[SOGGA] C14H10 (P21), at 2 GPa: theoretical lowest direct bandgap = 2.668 eV
[HSE06 hybrid DFT] yttrium gallium chloride YGaCl6 (Fm-3m, No. 225): theoretical lowest direct bandgap = 3.712 eV, GH = 20.74 GPa, isotropic Young's modulus in the Voigt–Reuss–Hill (VRH) scheme = 53.79 GPa, elastic stiffness constant C11 = 102.1 GPa, elastic stiffness constant C12 = 15.10 GPa, elastic stiffness constant C44 = 11.99 GPa
[GW (G0W0@r2SCAN)] KLiMg3O4 (Cm): theoretical lowest direct bandgap = 5.967 eV
[HSE06 hybrid DFT] barium molybdenum tungsten oxide Ba6MoWO12 (R-3, No. 148), (10-10) plane strained biaxially by +1%: theoretical lowest direct bandgap = 4.010 eV, strain energy = 1.252 meV atom⁻¹, average in-plane stress (tensile positive) = 1.244 GPa
[HSE06 hybrid DFT] In5GaP3Sb3 (Pmm2, No. 25): theoretical lowest direct bandgap = 0.354 eV, median of the optical transition energies = 4.059 eV
[GGA-PBEsol] thallium aluminum tungsten oxide TlAlW2O8 (P-3m1, No. 164): theoretical lowest direct bandgap = 4.610 eV
[DD-r2SCANH] dolomite (CaMgC2O6), under uniaxial strain of -0.8% in the [11-20] direction: theoretical lowest direct bandgap = 10.29 eV
[GW (G0W0@r2SCAN)] lithium barium bismuth antimonide Li2Ba2BiSb (Imma, No. 74): theoretical lowest direct bandgap = 0.832 eV
[evGW0@r2SCAN] GeAs2Te4 (R-3m, No. 166) (remark: doubtful): theoretical lowest direct bandgap = 0.335 eV
[HSE06 hybrid DFT] Mo2O2ICl7 (P1), at 2 GPa: theoretical lowest direct bandgap = 1.176 eV
[TM] cadmium aluminum fluoride CdAlF5 (Immm, No. 71): theoretical lowest direct bandgap = 4.901 eV
[HSE06 hybrid DFT] K6AsBi (P-6m2), +1% biaxial strain in the (10-10) plane, other dimensions held: theoretical lowest direct bandgap = 0.489 eV, strain energy = 0.636 meV atom⁻¹, average in-plane stress (tensile positive) = 0.283 GPa